First-principles data

According to GGA-PBEsol, randomly placed Si atoms on Co sites in CoSi2 in Fm-3m (12.1 per 100 lattice sites, or 36% of the Co sites) (remark: a cell changed shape, which a film might not allow) has a typical distance from Co to the nearest Co of 3.76 Å, a typical distance from Co to the nearest Si of 2.27 Å and a typical distance from Si to the nearest Si of 2.45 Å.